Task: estimate the r2SCAN+D3(BJ) result for Pd at the vanadium position in zircon-type VScO4 (1 in 8).
Answer: net spin moment of the cell 1 μB and largest spin moment on one atom 0.306 μB

Q: What does DFT (PBEsol) give for Ti at the Sc position (site 1 of 2) in rhombohedral GaScO3 [R3] (1 in 8)?
A: The net spin moment of the cell is 1 μB and the largest spin moment on one atom is 0.561 μB.

Task: estimate the PBEsol+SOC result for Zr substituting for Cu in delafossite CuGaO2 [R-3m] (25% Zr) (remark: doubtful: the moment doesn't fit the electron count, so bands are partly filled on this k-mesh).
Answer: net spin moment of the cell 1.119 μB, largest spin moment on one atom 0.469 μB and largest orbital moment on one atom, in size 0.054 μB

Q: What does DFT (LDA) give for Y at the Ca position in scheelite WCaO4 (25% Y) (remark: doubtful: the moment doesn't fit the electron count, so bands are partly filled on this k-mesh)?
A: The net spin moment of the cell is 0.822 μB and the largest spin moment on one atom is 0.228 μB.